First-principles data

compound; space group; functional; remark; bulk modulus B0 [GPa]; experiment
YSc3In2N6; C2, #5; DFT (PBEsol); -; 191; -
AgIn3Sb2Te2; P-4m2, #115; DFT (PBEsol); -; 43; -
CaRhNiSi2; I-4m2, #119; DFT (PBEsol); -; 124; -
La2Cu3Si; P63/mmc, #194; PET-MAD-S 1.6 (machine-learned potential); -; 76; -
Ba3Ag2Sn2; C2/m, #12; DFT (PBEsol); -; 32; -
GaAlS2Se; Cm, #8; PET-OMat-S+D3(BJ) (machine-learned potential); -; 35; -
Ba2Pt6GaAs; R-3m; PET-OMat-S (machine-learned potential); -; 98; -
Hf2Zr2SnS10; C2/m, #12; PET-OMat-S+D3(BJ) (machine-learned potential); -; 41; -
HgGaTeI; P3m1; HSE06+D3(BJ); -; 27; -
AlN (aluminum nitride); P42/mnm, #136; PET-MAD-S 1.6 (machine-learned potential); -; 184; AlN (wurtzite, P63mc): bulk modulus = 210 GPa (derived from measured elastic constants)
Ca3Mg2Ga4; C2/m, #12; r2SCAN meta-GGA; -; 42; -
GdCuIn; P-62m; r2SCAN meta-GGA; doubtful: it relaxed to a cell whose proportions differ from the given one's by over 8%; 80; -
InAl2B; C2/m; DFT (PBEsol); -; 58; -
Cd3Zn2TeSe4; Cm, #8; r2SCAN meta-GGA; -; 53; -
Cd2SiGePAs3; P1, #1; r2SCAN meta-GGA; -; 68; -
CdHg2Te3; Cmc21; r2SCAN meta-GGA; -; 40; -